| compound | symmetry | system | method | remark | electron effective mass m* [m_0] |
|---|---|---|---|---|---|
| Sr₂ZrSnO₆ (strontium zirconium tin oxide) | I4/m, tetragonal | ε_biax = +0.75% in the (001) plane | r2SCAN meta-GGA | - | 0.53 |
| Cd2PbSSe2 | I-4m2 | - | r2SCAN meta-GGA | - | 0.28 |
| ScY₂AlN₄ (scandium yttrium aluminum nitride) | Cmmm, orthorhombic | - | vdW-DF-cx | - | 0.20 |
| cubic ZrO2 | Fm-3m | at 9 GPa | r2SCAN+rVV10 | - | 0.80 |
| monoclinic InGaO3 | C2/m | +1.6% biaxial strain in the (001) plane, other dimensions held | DFT (PBEsol) | - | 0.20 |
| Ruddlesden-Popper Sr₂ZrO₄ | I4/mmm, tetragonal | under biaxial strain of -4.5% in the (001) plane, other dimensions fixed | r2SCAN meta-GGA | doubtful | 0.49 |
| Y₂InN₃ (yttrium indium nitride) | I4/mmm, tetragonal | - | DFT-LDA | doubtful | 0.23 |
| thallium lead iodide | Pm-3m, cubic | at a pressure of 6 GPa | rVV10 | - | 0.62 |